Calculated properties

[r²SCAN] cubic MgZn7Se8 in F-43m, barium-on-zinc substitution, ordered-alloy cell, site 4b, Se coordination number 4, mean interatomic distance to these Se atoms 2.47 Å: Bader charge of the Ba atom in charge state 0 = 1.41 e